rev-vdW-DF2 gives Ta(CH₃)₂ on Al-terminated Al₃Ta(110) (remark: this method missed its lab check) a reaction energy of formation from solid tantalum, gaseous CH₄ and gaseous H₂ of 1.86 eV.
ωB97M-V/C-PCM//B3LYP-D4 predicts that the Si–C bond-breaking reaction between H2O and the organosilicate low-k model compound Si(OSiH₃)₃-CH₃ in the aqueous phase (neat H₂O, associative path, 3 added explicit H₂O) (remark: this method missed its lab check) has a G_rel of the reactant complex (RC) at 25 °C, with the infinitely separated reactants set to zero of 31.0 kJ/mol, a free energy of TS1 with respect to the isolated reactants at 25 °C (Si–O formation with 2 H transfers) of 125.4 kJ/mol, a ΔG‡(TS2) with respect to the separated reactants for Si–C scission with H transfer at 25 °C of 213.2 kJ/mol and a ΔGPC relative to isolated reactants (T = 25 °C) of -64.4 kJ/mol.
transition-state theory on ωB97M(2)//PBE0-D3(BJ) gives the gas-phase reaction ZnMe(StBu) → ZnMe(SH) + Me2C=CH2 (remark: not checked against measurements) a log10 of the high-pressure-limit rate constant in s⁻¹ at 200 °C of -12.6, a log10 of the high-pressure-limit rate constant in s⁻¹ at 300 °C of -7.9 and a log10 of the high-pressure-limit rate constant in s⁻¹ at 400 °C of -4.5.
r2SCAN+rVV10 gives Ce-doped polar orthorhombic ZrO₂ (Pca2₁) with Ce on 6.25% of cation sites (on a (001) polar-phase template at -2% epitaxial strain, in its own energetically favored orientation, one Zr₃₀Ce₂O₆₄ quasirandom configuration) (remark: not checked against measurements) a total energy difference with respect to the Pca2_1 ferroelectric film of -23.8 meV per formula unit.
RPBE on r2SCAN geometries gives a struck Si lattice atom in cubic Si (#227) (individual trajectory, 144-atom cell, T = 0 K, struck atom bound to 4 Si atoms and given 13.1 eV of kinetic energy, directed about 3° from [111] and 3° from the direction of a bonding partner, Si atom 2.4 Å forward along the recoil axis at a lateral offset of 0.1 Å) (remark: not checked against measurements) a trajectory's peak potential energy above that of the defect-free crystal of 9.73 eV.
RPBE on r2SCAN geometries gives Mg at an Ta site in a-Ta₂N (average over sites) (remark: not checked against measurements; a learned potential made the glass; only 2 sites gave a value; sites were chosen for an easy hop of the host's atom) an Em (hop into adjacent Ta vacancy) of 0.36 eV and an activation energy of the vacancy hop relative to that of Ta itself (difference in barriers minus vacancy binding) of -0.63 eV.
LDA + Kubo-Greenwood on PBEsol geometries gives a random distribution of tantalum vacancies in hexagonal tantalum silicide (TaSi₂) (#180) (3.2 defects per 100 lattice sites, i.e. 10% of the Ta sublattice, static lattice, directionally averaged) (remark: not checked against measurements) a residual resistivity ρ0 of 145 micro-ohm cm and a specific residual resistivity of the defects ρ0/c of 46 μΩ cm per % of sites.
r2SCAN+rVV10 gives H2O adsorbed on diamond(111), with one H on each top C atom (coverage 1.14 per nm², intact) a Bader charge on the adsorbate (net, positive for electron loss) of -0.02 e and an E_vac(after adsorption) − E_vac(before adsorption) of -0.02 eV.
r2SCAN-D4//ωB97X-D3(BJ) predicts that the gas-phase dissociative ionization e⁻ + Zr(CF3)(OMe)3 → Zr(CF3)(OMe)2 + OCH3⁺ (rearranged) + 2 e⁻ (remark: not checked against measurements) has a thermodynamic energy threshold E_thr at 0 K of 12.13 eV.
ωB97M-V//ωB97X-D3(BJ) gives the gas-phase dissociative ionization e⁻ + CHFBrI → CHBrI⁺ + F + 2 e⁻ a thermodynamic energy threshold E_thr at 0 K of 12.48 eV.
r2SCAN+rVV10//rev-vdW-DF2 predicts that adsorbed N₂H₄ on Cu(111) (remark: the same calculation in rev-vdW-DF2 missed its lab check) has an adsorption energy, with more negative values meaning stronger binding of -0.99 eV and a formation energy with NH₃(g) and H₂(g) as reference states of 1.06 eV.
rev-vdW-DF2 on r2SCAN+rVV10 geometries gives the reaction B-N + HF → B-F + H-N of one molecule with one B-N bond in a-SiBCN containing 8 at.% H (Si₂₈B₂₄N₅₄C₈H₁₀ cell) (attack at the B of one BN3 unit, 1.43 Å bond taken as typical, leaving N shared by 3 B at 111° and 123° to this bond) (remark: not checked against measurements; the glass is a bond-switching model; this glass's gap and easiest reactions may be those of defects) an initial-state energy (molecule next to the bond) referenced to the free gas and the bare glass of -0.80 eV.